DFT results

crystal, space group, case, functional, remark, surface formation energy [J m-2]
Cu7Se4, I41/amd, (110) surface, r²SCAN, -, 0.4
ZrSeS (10-16), "P-3m1, trigonal", -, r²SCAN, -, 0.3
Hf3TaWSi3N (10-12), "P6322, hexagonal", -, r²SCAN, -, 2.4
ZrWGe4, P6422, (10-12) surface, r²SCAN, -, 1.2
rhodium indium telluride RhIn3Te, "Pnma, orthorhombic", (110)-oriented surface, GGA-PBEsol, perhaps lowered by a distortion, 0.5
ScZr7Al6 intermetallic, "P-6m2, hexagonal", (10-12)-oriented surface, r²SCAN, -, 1.9
Ba2Si, P-62m, (0001) surface, r²SCAN, -, 0.5
LiSm4Ni intermetallic, "F-43m, cubic", "(311)-oriented surface, NSP calculation", r²SCAN, -, 1.0
PbIn16Se7S16 (10-1), "C2, monoclinic", -, r²SCAN, -, 0.4
uranium tantalum carbide UTaC2, "P63/mmc, hexagonal", (10-12)-oriented surface, r²SCAN, -, 2.4
WNiPd, Pmmn, "(032) surface, no spin", r²SCAN, -, 2.5
CsLa4Zn2GeAsO5 (001), "P2/m, monoclinic", -, r²SCAN, may be polar, 0.7